DFT results

Compound & Symmetry & Functional & Mean atomic volume [Å^3/atom] \\
\hline
FeNi$_{2}$ZnAl$_{2}$ & Pm, No. 6 & MACE-MPA-0 (machine-learned potential) & 12.0 \\
GeSi$_{2}$C$_{2}$Sn & Imm2, No. 44 & r2SCAN & 14.8 \\
Sn$_{2}$Ge$_{2}$Te$_{3}$S$_{3}$ & P2$_{1}$, No. 4 & rVV10 & 30.2 \\
Al6PN5 & Cm & SevenNet-l3i5 (machine-learned potential) & 11.9 \\
AgAu7Zn8 & Pm-3m & PBE & 16.2 \\
Hf$_{2}$TiGeO$_{8}$ & Pmmm, No. 47 & WC & 11.2 \\
SiGe3N4O2 & P1 & PBE & 13.7 \\
Al$_{4}$AsSb$_{3}$ & Amm2, No. 38 & PET-OMAD-S (machine-learned potential) & 27.5 \\